With TASK, we obtain for O interstitial near the SiO2/Si3N4 interface (amorphous Si3N4 layer, 2.9 Å away from interface 1, bonded to 2 silicon atom(s) when the charge is +1 and 2 when it is -2) (remark: one site in one model; shallow levels aren't counted; includes a wider rearrangement of the stack) a preferred charge state for a Fermi level at the valence band top of amorphous Si3N4 of 0.00 e and a most stable charge state when EF lies at the CBM of a-Si3N4 of -2 e.